DFT results

Crystal & Space group & Case & Functional & Remark & Result \\
\hline
one Mo atom on free-standing monolayer 1H-MoSe2 with two neighbouring empty Se columns & - & - & rev-vdW-DF2 on r2SCAN+rVV10 geometries & not checked against measurements; leaving the opening costs more & permeation barrier across the sheet, referenced to the landing site 0.86 eV \\
InMe3 adsorbed on fluorinated monoclinic HfO2(001), with 7.6 bridging F per nm² & - & molecularly adsorbed at 0.95 per nm² & r2SCAN+rVV10 & one of several forms of this termination; the surface is metastable, as it has a lower form & surface deformation energy 0.60 eV; adsorbate distortion energy 0.98 eV; interaction energy between the distorted adsorbate and distorted surface -2.81 eV; nonlocal dispersion contribution to the adsorption energy -0.45 eV \\
•C≡Si3 defect near the interface of SiO$_2$ on polar-face 4H-SiC in model 2 & - & 4H-SiC(000$\bar{1}$) C-face/SiO$_2$, interface no. 2, 1.0 Å on the semiconductor side & HISS & one site in one model; the same calculation in HSE06 failed its lab check & ε(0/-1) − E$_{VBM}$, 4H-SiC 1.99 eV \\
the gas-phase dissociation AlH(iPr)⁻ → Al(iPr) + H⁻ & - & - & ωB97M-V//ωB97X-D3(BJ) & not checked against measurements & D(0 K) 2.21 eV \\
aluminum nitride (AlN) & No. 186 & Sn on N's site at the I1 stacking fault on (0001), charge state -1 & PBEsol on r2SCAN geometries & not checked against measurements & dopant segregation energy at the site closest to the fault plane, taken from the side of the polar fault with the lower dopant energy, negative values meaning segregation is favored -0.254 eV \\
6.25 cat.% Sr-doped monoclinic (P21/c) HfO$_2$ with charge-compensating vacancies on 3.12% of the oxygen sites and the dopants filling consecutive cation planes perpendicular to the c axis of the polar phase & - & variable-cell relaxation to zero stress, Hf$_{30}$Sr$_2$O$_{62}$ supercell & r2SCAN+rVV10 & not checked against measurements & B$_{VRH}$ 191 GPa; Hill average of the shear modulus, μ$_H$ 94 GPa \\
amorphous InZnO_x (In/Zn = 2/1) & - & O atom (bonded to 3 In and 1 Zn at 2.06 to 2.35 Å), quenched structure 2, no defects & r2SCAN with semicore states & such values missed their lab check; a learned potential made the glass & ¹⁷O C_Q 4.18 MHz \\
a single Ir adatom on bare RuO2(110) & - & unreacted with the surface & RPBE & the same calculation in r2SCAN+rVV10 missed its lab check; rests on an intact structure that is metastable against reacting with the surface; the slab's magnetism may be an artefact & binding energy relative to the free atom (positive = bound) 3.62 eV \\
*C$_2$H$_6$ → *C$_2$H$_5$ + *H over Ru(10$\bar{1}$1) & - & - & rev-vdW-DF2 & - & C-H bond length in the transition state (breaking bond) 1.54 Å; imaginary frequency of the transition state (magnitude, rigid slab) 909 cm^-1; net atomic Bader charges summed over the adsorbate in the transition state -0.12 e; zero-point energy correction to the forward activation energy -0.14 eV \\
second intermediate in the aqueous cleavage of the Si-N bond of SiF3-N(SiH3)2 (a cluster model of silicon nitride) by water & - & 3 further explicit waters, in pure water, associative path; at this point: adduct & ωB97M-V/SMD//B3LYP-D4 & - & Wiberg index of the scissile Si–N bond to the leaving group 0.43; net atomic charge of the silicon centre from intrinsic atomic orbitals 2.00 e; IAO-derived partial atomic charge on the N being displaced -1.11 e; Wiberg bond index of the newly formed Si–O bond 0.74 \\
bare Mo(110) & - & full inhibitor layer of butanoic acid (bound by nPrCOOH → C4H7O* + O* + ½ H2), 1.54 nm² cell, 3.9 molecules per nm² & optB88-vdW//r2SCAN+rVV10 & r2SCAN+rVV10 missed its lab check on layers' densities and losses; the first product reacted further & average reaction energy per molecule -3.41 eV; reaction energy for reinstating the most weakly bound molecule in the layer -2.69 eV \\
the reaction Co(CO)(NO)* → Co(CO)* + NO* on Co/Si-terminated CoSi(100) & - & - & r2SCAN+rVV10//rev-vdW-DF2 & this method puts whole depositions too far uphill; the energy of spin polarization is rev-vdW-DF2's; the slab's lower magnetic state isn't used & reaction energy E$_{rxn}$, non-interacting separate adsorbates 0.64 eV \\
structural model 2 of SiO$_2$ on (001)-oriented Si & - & Si atom (bonded to 3 Si at 2.29 to 2.33 Å; 3.9 Å from the defect's centre; 2.9 Å into the Si from the interface) at a Si dangling bond (backed by two O and one Si) (charge +1; at the interface) in a stack & HSE06 hybrid DFT & one small model of the interface; the defect has rebonded away from its first site & IAO atomic charge of silicon in the electronic ground state 0.16 e \\
perovskite phase of CaHfO$_3$ & - & (111)-oriented film under +2% biaxial strain, space group P21/c, pseudocubic setting with a ≤ b ≤ c & r2SCAN+rVV10 & not checked against measurements & lattice parameter a 3.992 Å; lattice parameter b 3.992 Å; c 4.023 Å; V$_f$.u. 64.04 Å³; average bond angle at the anions bridging octahedra 146.7 degrees; maximum angular distortion of the unit cell from 90° 1.8 degrees \\
gaseous ZrCl3(NEt2)⁻ & - & doublet, anion of: trichloro(diethylamido)zirconium & ωB97X-D3(BJ) & - & widest Cl–Zr–N angle 126 degrees \\
AlClF2 adsorbed on Al/Ni-terminated NiAl(110) & - & - & rev-vdW-DF2 & - & closest Al(ads)–Ni(surf) contact 2.33 Å; nearest-neighbor distance from adsorbate Al to surface Al 2.87 Å; closest F(ads)–Al(surf) contact 1.92 Å; r(Al–Cl) within the adsorbate 2.10 Å; r(Al–F) within the adsorbate 1.81 Å \\
NiAs-type CuSn & P63/mmc & - & r2SCAN + SOC & not checked against measurements & (ρ₀λ)_a, constant mean free path 8.81 ×10⁻¹⁶ Ω m²; product of bulk resistivity and electron mean free path for current along c, with constant mean free path 10.3 ×10⁻¹⁶ Ω m²; direction-averaged ρ₀λ product (constant mean free path approximation) 9.26 ×10⁻¹⁶ Ω m² \\
Mg-Ge co-doped wurtzite GaN with 8.33% Mg and 8.33% Ge on the cation sites & - & 0 GPa, Ga$_{40}$Mg$_4$Ge$_4$N$_{48}$ quasirandom supercell, single configuration, one polar domain & r2SCAN+rVV10 & this method missed its lab check & piezoelectric coefficient d$_{33}$ 3.0 pm/V; piezoelectric coefficient d$_{31}$ -1.5 pm/V; piezoelectric coefficient d$_{15}$ -3.4 pm/V; d$_{33,f}$ with in-plane substrate clamping, along c 2.19 pm/V \\
glassy Ga$_2$O$_3$ & - & O atom (neighbours Ga at 1.83 Å (which has 4 O), Ga at 1.87 Å (4 O), Ga at 1.92 Å (5 O)), defect-free, melt-quenched sample 2, broadened by 1 eV, energy scale aligned to the experimental peak of ZnO & r2SCAN with half a core hole & not checked against measurements; a learned potential made the glass & O K-edge absorption intensity at the top of peak 1 of 3 (as a cross section) 1.00 Mb; maximum cross-section σ$_{max}$ of O K-edge absorption peak 2 of 3 1.05 Mb; peak absorption cross section σ$_{peak}$ at the oxygen K edge (3rd peak out of 3) 0.94 Mb \\
phosphosilicate glass with one P to eight Si (modelled as Si32P4O74) & - & reaction Si-O + H2O → Si-OH + H-O of one molecule with one Si-O bond, at one 1.62 Å bond picked for a low transition state, with the attacked Si bonded to 4 O, and the leaving O to 2 Si at an angle of 132° to the bond & r2SCAN+rVV10 & the glass is a bond-switching model & ZPVE contribution to the reactant-complex energy (w.r.t. the infinitely separated molecule and glass) 0.12 eV; zero-point energy correction to the transition-state energy relative to the free gas and the empty glass -0.01 eV; ZPVE contribution to the reaction energy ΔE$_r$ (w.r.t. the gas-phase reactant and guest-free glass) 0.11 eV \\
gas-phase dissociative ionization e⁻ + InMe3(NMe3) → InMe2(NMe3)⁺ + CH3 + 2 e⁻ & - & - & B2GP-PLYP-D3(BJ)//ωB97X-D3(BJ) & not checked against measurements & minimum energy thermochemically required for the reaction at 0 K 7.65 eV \\
unsupported (11$\bar{2}$0) nanosheet of 14 cation layers taken from the wurtzite polymorph of ZnO (P6_3mc) & - & adsorbate-free & r2SCAN+rVV10 & this method missed its lab check & relative change in interlayer spacing from the bulk value for cation layers 1 and 2 (layer 1 at the surface, mean of the two faces) -17.3 %; relative change in interlayer spacing from the bulk value for cation layers 2 and 3 (layer 1 at the surface, mean of the two faces) 4.3 %; relative change in interlayer spacing from the bulk value for cation layers 3 and 4 (layer 1 at the surface, mean of the two faces) -1.9 %; relative change in interlayer spacing from the bulk value for cation layers 4 and 5 (layer 1 at the surface, mean of the two faces) 0.6 %; relative change in interlayer spacing from the bulk value for cation layers 5 and 6 (layer 1 at the surface, mean of the two faces) -0.5 %; relative change in interlayer spacing from the bulk value for cation layers 6 and 7 (layer 1 at the surface, mean of the two faces) 0.1 % \\
gas-phase dissociative electron attachment e⁻ + PhCHO → C7H5O (SMILES O=[C]c1ccccc1) + H⁻ & - & parent molecule: benzaldehyde & B2GP-PLYP-D3(BJ)//ωB97X-D3(BJ) & not checked against measurements & minimum energy thermochemically required for the reaction at 0 K 3.25 eV \\
gas-phase reaction Al(CH2CHCH2)Cl2 → AlHCl2 + CH2CCH2 & - & - & optB88-vdW//PBE0-D3(BJ) & not checked against measurements & molar enthalpy of reaction at 298 K 150.0 kJ mol⁻¹ \\